{"formula": "Ru2As3P", "sg": "Pm", "case": "-1.2% biaxial strain in the (001) plane", "xc": "r²SCAN", "E_strain [meV/atom]": 6.182, "average in-plane stress (tensile positive) [GPa]": -5.028}
{"formula": "Mg2Al2Se5", "sg": "No. 164", "case": "shear strain of +3% between the [1-100] and [0001] directions", "xc": "r²SCAN+D3(BJ)", "reciprocal of the direction-averaged inverse hole effective mass [m_0]": 0.758, "E_strain [meV/atom]": 0.733, "shear stress [GPa]": 0.301}